Computed values

According to r2SCAN+SOC, positive charge carriers (holes) in lanthanum silver oxysulfide (LaAgOS) (space group P4/nmm) has an absolute Seebeck coefficient S(T = 600 K) at doping level N = 1e+18 cm⁻³ of 653 uV/K, an absolute Seebeck coefficient S(T = 600 K) at doping level N = 1e+19 cm⁻³ of 456 uV/K, an absolute Seebeck coefficient S(T = 600 K) at doping level N = 1e+20 cm⁻³ of 262 uV/K and an absolute Seebeck coefficient S(T = 600 K) at doping level N = 1e+21 cm⁻³ of 101 uV/K.

According to r2SCAN+SOC, positive charge carriers (holes) in NaMgSb (space group P4/nmm) has an absolute Seebeck coefficient S(T = 600 K) at doping level N = 1e+18 cm⁻³ of 616 uV/K, an absolute Seebeck coefficient S(T = 600 K) at doping level N = 1e+19 cm⁻³ of 421 uV/K, an absolute Seebeck coefficient S(T = 600 K) at doping level N = 1e+20 cm⁻³ of 246 uV/K and an absolute Seebeck coefficient S(T = 600 K) at doping level N = 1e+21 cm⁻³ of 104 uV/K.

At the r2SCAN+SOC level, holes in Cs2TeO3 (space group P321) shows an absolute Seebeck coefficient S(T = 600 K) at doping level N = 1e+18 cm⁻³ of 781 uV/K, an absolute Seebeck coefficient S(T = 600 K) at doping level N = 1e+19 cm⁻³ of 582 uV/K, an absolute Seebeck coefficient S(T = 600 K) at doping level N = 1e+20 cm⁻³ of 384 uV/K and an absolute Seebeck coefficient S(T = 600 K) at doping level N = 1e+21 cm⁻³ of 185 uV/K.

At the r2SCAN+SOC level, positive charge carriers (holes) in yttrium scandate (YScO3) (space group P63/mmc) shows an absolute Seebeck coefficient S(T = 600 K) at doping level N = 1e+18 cm⁻³ of 764 uV/K, an absolute Seebeck coefficient S(T = 600 K) at doping level N = 1e+19 cm⁻³ of 566 uV/K, an absolute Seebeck coefficient S(T = 600 K) at doping level N = 1e+20 cm⁻³ of 371 uV/K and an absolute Seebeck coefficient S(T = 600 K) at doping level N = 1e+21 cm⁻³ of 197 uV/K.

At the r2SCAN+SOC level, holes in GeAs4Se7 (space group P-3m1) (remark: The undoped crystal's own electrons and holes change the coefficient by 10 μV/K or more up to 10¹⁹ per cm³ at 600 K and up to 10²⁰ at 900 K, and the second set's often at heavier doping and lower temperature too. Those values, of which some even have their sign reversed, hang on the gap, and on giving electrons and holes the same relaxation time. r2SCAN usually makes a gap too narrow. HSE06 gives these bands a gap of 0.66 eV) shows an absolute Seebeck coefficient S(T = 600 K) at doping level N = 1e+18 cm⁻³ of 200 uV/K, an absolute Seebeck coefficient S(T = 600 K) at doping level N = 1e+19 cm⁻³ of 460 uV/K, an absolute Seebeck coefficient S(T = 600 K) at doping level N = 1e+20 cm⁻³ of 278 uV/K and an absolute Seebeck coefficient S(T = 600 K) at doping level N = 1e+21 cm⁻³ of 91 uV/K.

According to HSE06+SOC, positive charge carriers (holes) in dittmarite-type KMgPO4·H2O (remark: The holes are so heavy that they may hop rather than move in bands, which the calculation assumes) has an absolute Seebeck coefficient S(T = 600 K) at doping level N = 1e+18 cm⁻³ of 917 uV/K, an absolute Seebeck coefficient S(T = 600 K) at doping level N = 1e+19 cm⁻³ of 719 uV/K, an absolute Seebeck coefficient S(T = 600 K) at doping level N = 1e+20 cm⁻³ of 520 uV/K and an absolute Seebeck coefficient S(T = 600 K) at doping level N = 1e+21 cm⁻³ of 322 uV/K.

According to r2SCAN+SOC, positive charge carriers (holes) in Rb2Sr(SeO4)2 (space group R-3m) (remark: The holes are so heavy that they may hop rather than move in bands, which the calculation assumes) has an absolute Seebeck coefficient S(T = 600 K) at doping level N = 1e+18 cm⁻³ of 867 uV/K, an absolute Seebeck coefficient S(T = 600 K) at doping level N = 1e+19 cm⁻³ of 669 uV/K, an absolute Seebeck coefficient S(T = 600 K) at doping level N = 1e+20 cm⁻³ of 471 uV/K and an absolute Seebeck coefficient S(T = 600 K) at doping level N = 1e+21 cm⁻³ of 274 uV/K.

At the HSE06+SOC level, electrons in BaW2TeO9 (space group P21) shows an absolute Seebeck coefficient S(T = 600 K) at doping level N = 1e+18 cm⁻³ of -780 uV/K, an absolute Seebeck coefficient S(T = 600 K) at doping level N = 1e+19 cm⁻³ of -582 uV/K, an absolute Seebeck coefficient S(T = 600 K) at doping level N = 1e+20 cm⁻³ of -384 uV/K and an absolute Seebeck coefficient S(T = 600 K) at doping level N = 1e+21 cm⁻³ of -186 uV/K.

At the r2SCAN+SOC level, holes in I-Cu2WS4 (space group I-42m) shows an absolute Seebeck coefficient S(T = 600 K) at doping level N = 1e+18 cm⁻³ of 722 uV/K, an absolute Seebeck coefficient S(T = 600 K) at doping level N = 1e+19 cm⁻³ of 524 uV/K, an absolute Seebeck coefficient S(T = 600 K) at doping level N = 1e+20 cm⁻³ of 328 uV/K and an absolute Seebeck coefficient S(T = 600 K) at doping level N = 1e+21 cm⁻³ of 147 uV/K.

At the HSE06+SOC level, n-type conduction in barium trisulfide (BaS3) (space group P21212) shows an absolute Seebeck coefficient S(T = 600 K) at doping level N = 1e+18 cm⁻³ of -527 uV/K, an absolute Seebeck coefficient S(T = 600 K) at doping level N = 1e+19 cm⁻³ of -331 uV/K, an absolute Seebeck coefficient S(T = 600 K) at doping level N = 1e+20 cm⁻³ of -152 uV/K and an absolute Seebeck coefficient S(T = 600 K) at doping level N = 1e+21 cm⁻³ of -58 uV/K.

According to r2SCAN+SOC, n-type conduction in Ag2GeTe2S (space group Cmc21) (remark: The undoped crystal's own electrons and holes change the coefficient by 10 μV/K or more up to 10¹⁹ per cm³ at 600 K and up to 10²⁰ at 900 K, and the second set's often at heavier doping and lower temperature too. Those values hang on the gap, and on giving electrons and holes the same relaxation time. r2SCAN usually makes a gap too narrow. HSE06 gives these bands a gap of 0.62 eV) has an absolute Seebeck coefficient S(T = 600 K) at doping level N = 1e+18 cm⁻³ of -159 uV/K, an absolute Seebeck coefficient S(T = 600 K) at doping level N = 1e+19 cm⁻³ of -203 uV/K, an absolute Seebeck coefficient S(T = 600 K) at doping level N = 1e+20 cm⁻³ of -157 uV/K and an absolute Seebeck coefficient S(T = 600 K) at doping level N = 1e+21 cm⁻³ of -79 uV/K.

At the r2SCAN+SOC level, positive charge carriers (holes) in strontium metaniobate (SrNb2O6) (space group Pbam) shows an absolute Seebeck coefficient S(T = 600 K) at doping level N = 1e+18 cm⁻³ of 771 uV/K, an absolute Seebeck coefficient S(T = 600 K) at doping level N = 1e+19 cm⁻³ of 572 uV/K, an absolute Seebeck coefficient S(T = 600 K) at doping level N = 1e+20 cm⁻³ of 375 uV/K and an absolute Seebeck coefficient S(T = 600 K) at doping level N = 1e+21 cm⁻³ of 186 uV/K.

At the r2SCAN+SOC level, positive charge carriers (holes) in barium iodide (BaI2) (space group P-62m) shows an absolute Seebeck coefficient S(T = 600 K) at doping level N = 1e+18 cm⁻³ of 689 uV/K, an absolute Seebeck coefficient S(T = 600 K) at doping level N = 1e+19 cm⁻³ of 491 uV/K, an absolute Seebeck coefficient S(T = 600 K) at doping level N = 1e+20 cm⁻³ of 294 uV/K and an absolute Seebeck coefficient S(T = 600 K) at doping level N = 1e+21 cm⁻³ of 107 uV/K.

At the HSE06+SOC level, positive charge carriers (holes) in Zn2GeF6 (space group P-31m) shows an absolute Seebeck coefficient S(T = 600 K) at doping level N = 1e+18 cm⁻³ of 662 uV/K, an absolute Seebeck coefficient S(T = 600 K) at doping level N = 1e+19 cm⁻³ of 464 uV/K, an absolute Seebeck coefficient S(T = 600 K) at doping level N = 1e+20 cm⁻³ of 271 uV/K and an absolute Seebeck coefficient S(T = 600 K) at doping level N = 1e+21 cm⁻³ of 113 uV/K.

According to HSE06+SOC, positive charge carriers (holes) in La2MoO6 (space group I41/acd) has an absolute Seebeck coefficient S(T = 600 K) at doping level N = 1e+18 cm⁻³ of 805 uV/K, an absolute Seebeck coefficient S(T = 600 K) at doping level N = 1e+19 cm⁻³ of 607 uV/K, an absolute Seebeck coefficient S(T = 600 K) at doping level N = 1e+20 cm⁻³ of 409 uV/K and an absolute Seebeck coefficient S(T = 600 K) at doping level N = 1e+21 cm⁻³ of 210 uV/K.

At the HSE06+SOC level, positive charge carriers (holes) in SnB2S4 (space group Cccm) shows an absolute Seebeck coefficient S(T = 600 K) at doping level N = 1e+18 cm⁻³ of 640 uV/K, an absolute Seebeck coefficient S(T = 600 K) at doping level N = 1e+19 cm⁻³ of 442 uV/K, an absolute Seebeck coefficient S(T = 600 K) at doping level N = 1e+20 cm⁻³ of 246 uV/K and an absolute Seebeck coefficient S(T = 600 K) at doping level N = 1e+21 cm⁻³ of 77 uV/K.